Computed values

Within r2SCAN meta-GGA, the v_Co^0 defect (site 2 of 6) in orthorhombic Co12TaTiW2 (No. 38) (32-atom supercell, referenced to the pure elements) (remark: doubtful: the cells may be in different spin or electronic states, so their differences needn't come from the stated change) is found to have a formation energy of 1.93 eV.
The v_O^0 defect (site 2 of 4) in monoclinic MgNb2O8Zr (No. 5) (24-atom supercell, referenced to the pure elements) was studied in r2SCAN meta-GGA, where its formation energy equals 5.58 eV.
Within r2SCAN meta-GGA, the v_Al^0 defect in trigonal Al3Co2PdZr3 (No. 157) (27-atom supercell, referenced to the pure elements) is found to have a formation energy of 2.52 eV.
The v_Ta^0 defect in cubic MoNbTaW (No. 216) (32-atom supercell, referenced to the pure elements) was studied in r2SCAN meta-GGA, where its formation energy equals 5.05 eV.
Within HSE06 hybrid DFT, the v_Ti^0 defect (7-fold site) in tetragonal Ni2SnTi2 (No. 136) (40-atom supercell, referenced to the pure elements) (remark: doubtful: it includes the strain energy of another functional's geometry) is found to have a formation energy of 3.29 eV.
The Ga_As^0 defect (site 2 of 3) in triclinic Al2As3Ga6N5 (No. 1) (32-atom supercell, referenced to the pure elements) was studied in r2SCAN+SOC (remark: doubtful: it includes the strain energy of another functional's geometry), where its formation energy equals 1.54 eV.
Within HSE06 hybrid DFT, the Ca_Sn^0 defect in rhombohedral CaN2Sn (No. 166) (28-atom supercell, referenced to the pure elements) (remark: doubtful: it includes the strain energy of another functional's geometry) is found to have a formation energy of 2.03 eV.
The v_In^0 defect (site 2 of 3) in trigonal Ga5In3Se7Te (No. 156) (48-atom supercell, referenced to the pure elements) was studied in r2SCAN+D3(BJ), where its formation energy equals 2.40 eV.
The v_Sb^0 defect (site 1 of 5) in monoclinic AlGa4Sb5 (No. 8) (30-atom supercell, referenced to the pure elements) was studied in DFT-LDA (remark: doubtful: it includes the strain energy of another functional's geometry), where its formation energy equals 3.10 eV.
Within DFT (PBEsol), the Al_Ag^0 defect in rhombohedral Ag3Al4 (No. 146) (28-site supercell, μ_Al at the Al-rich limit) is found to have a formation energy of 0.03 eV.
Within BEEF-vdW, a neutral Zn vacancy in Sc4Rh2CuZn (R-3m) (32-atom cell, from the pure elements) (remark: doubtful: it includes the strain energy of another functional's geometry) is found to have a formation energy of 0.92 eV.
Within SevenNet-0+D3(BJ) (machine-learned potential), the H_i^0 defect in monoclinic Cd3MgO6Zn2 (No. 8) (24-atom supercell, referenced to the pure elements) is found to have a formation energy of 0.04 eV.
Within SG4, the v_Pt^0 defect (site 2 of 3) in tetragonal Pd3Pt5 (No. 123) (32-site supercell, μ_Pt at the Pt-rich limit) (remark: doubtful: it includes the strain energy of another functional's geometry) is found to have a formation energy of 1.35 eV.
A neutral F vacancy in CuF3 (P6322) (24-atom cell, Cu-rich) was studied in MACE-MPA-0 (machine-learned potential), where its formation energy equals -1.00 eV.
Within HSE06 hybrid DFT, the v_Mo^0 defect (site 3 of 4) in monoclinic Mo7W5 (No. 10) (24-site supercell, μ_Mo at the Mo-rich limit) (remark: doubtful: it includes the strain energy of another functional's geometry) is found to have a formation energy of 3.97 eV.
The v_Ga^0 defect in rhombohedral Ag2Ba4Ga (No. 166) (28-atom supercell, referenced to the pure elements) was studied in DFT (PBEsol), where its formation energy equals 0.78 eV.